Computed values

r²SCAN+U predicts that trigonal K2LaTi2OsO9 (P-3m1) has a net magnetization of 0.00 Bohr magnetons per atom.
r²SCAN+rVV10 predicts that rhombohedral BiSnTe3 (R-3) has a net magnetization of 0.00 Bohr magnetons per atom.
r²SCAN+rVV10 predicts that orthorhombic BiGeSe4 (P2_12_12) has a net magnetization of 0.00 Bohr magnetons per atom.
DFT-r2SCAN predicts that tetragonal SrMn2GaGe (I4mm) has a net magnetization of 0.00 Bohr magnetons per atom.
r²SCAN+U gives tetragonal CuCo3O4 (I4/mmm) a net magnetization of 0.00 Bohr magnetons per atom.
DFT-r2SCAN gives orthorhombic Ca3LaGaSb4 (Cmcm) a net magnetization of 0.00 Bohr magnetons per atom.
r²SCAN+rVV10 predicts that tetragonal In2AlAsP2 (I-4m2) has a net magnetization of 0.00 Bohr magnetons per atom.
r²SCAN+U predicts that trigonal Cu3Fe3Sc5CrO15 (P31m) has a net magnetization of 0.00 Bohr magnetons per atom.
DFT-r2SCAN predicts that NiRhSe4 (P2/m) has a net magnetization of 0.00 Bohr magnetons per atom.
r²SCAN+U predicts that monoclinic CaNiScO4 (Pc) has a net magnetization of 0.14 Bohr magnetons per atom.
r²SCAN+U predicts that SrAcFeReO6 (P4/mmm) has a net magnetization of 0.00 Bohr magnetons per atom.
r²SCAN+rVV10 gives monoclinic WS4 (P2_1) a net magnetization of 0.00 Bohr magnetons per atom.
DFT-r2SCAN gives SrZnAl2S5 (C2/m) a net magnetization of 0.00 Bohr magnetons per atom.
r²SCAN+rVV10 predicts that orthorhombic YTiF7 (Pmmn) has a net magnetization of 0.00 Bohr magnetons per atom.
r²SCAN+U+rVV10 gives rhombohedral PbMnZrO5 (R32) (remark: the magnetic order is undecided) a net magnetization of 0.00 Bohr magnetons per atom.
DFT-r2SCAN gives monoclinic LaAgMgSe3 (C2/m) a net magnetization of 0.00 Bohr magnetons per atom.
DFT-PBEsol predicts that hexagonal TiNbMn4 (P6_3mc) has a net magnetization of 0.00 Bohr magnetons per atom.
DFT-r2SCAN predicts that cubic KSbF6 (Fm-3m) has a net magnetization of 0.00 Bohr magnetons per atom.
r²SCAN+rVV10 predicts that monoclinic AuGaTiS4 (P2_1/c) has a net magnetization of 0.00 Bohr magnetons per atom.
r²SCAN+U predicts that LaTi3O6 (P21/c) has a net magnetization of 0.00 Bohr magnetons per atom.
r²SCAN+U gives orthorhombic Sr2MoO4 (Pccn) a net magnetization of 0.00 Bohr magnetons per atom.
r²SCAN+rVV10 predicts that hexagonal Hg2Te (P6/mmm) has a net magnetization of 0.00 Bohr magnetons per atom.
DFT-r2SCAN predicts that monoclinic GeIrO3 (P2_1/c) has a net magnetization of 0.00 Bohr magnetons per atom.
DFT-r2SCAN gives rhombohedral Pd3S8 (R-3) a net magnetization of 0.00 Bohr magnetons per atom.